DFT results

N6 V5 W1 (space group P-62m) by revTPSS (remark: doubtful: it includes the strain energy of another functional's geometry) => alloy formation enthalpy from the P-6m2 parent compounds WN and VN -63.29 meV per atom